Simulation summary

Compound & Space group & Case & Functional & Result & experiment \\
\hline
MgZnO2 & Pmn21 & under +1% of biaxial strain in the (001) plane ({100} on the underlying tetragonal axes) & PBEsol & unit-cell parameter a 3.301 Å; b 5.527 Å; c-axis length 5.453 Å & - \\
Ge2Si & C2/m & - & PBE & unit-cell parameter a 13.26 Å; b 4.006 Å; c-axis length 5.657 Å; ρ$_{calc}$ 4.233 g/cm3; average nearest-neighbor distance 2.412 Å; interaxial angle β in the conventional cell 115.2 ° & - \\
Ga$_2$Al$_2$NP$_3$ & C2 & O-on-N substitution (ON), substitution level 1/4 & PBE & unit-cell parameter a 11.62 Å; b 5.282 Å; c-axis length 5.284 Å; average distance from the dopant site to its 4 nearest neighbors 2.118 Å; per-atom volume change ΔV/V$_0$ 1.154 % & - \\
ordered MoS$_{0.25}$Se$_{0.25}$Te$_{1.5}$ & Pm & - & rev-vdW-DF2 & unit-cell parameter a 5.978 Å; b 3.457 Å; c-axis length 13.87 Å; interaxial angle β in the conventional cell 90.03 ° & - \\
AlCu2GaO4 & P-3m1 & - & PBEsol & unit-cell parameter a 2.912 Å; c-axis length 11.37 Å & - \\
NbCoSn & I-4m2 & under -1.5% of biaxial strain in the (001) plane & PBEsol & unit-cell parameter a 4.103 Å; c-axis length 5.951 Å & - \\
fcc In & - & - & PBE & unit-cell parameter a 4.766 Å; ρ$_{calc}$ 7.043 g/cm3; average nearest-neighbor distance 3.370 Å; shortest interatomic distance 3.370 Å & In (distorted cubic close-packed, I4/mmm): density 7.29 g/cm³ (298 K) \\
HfTiC$_2$ & P4/mmm & Mn-on-Ti substitution (MnTi), 12.5% Mn doping & PBEsol & unit-cell parameter a 3.158 Å; c-axis length 4.445 Å; average distance from the dopant site to its 6 nearest neighbors 2.209 Å; per-atom volume change ΔV/V$_0$ -0.670 % & - \\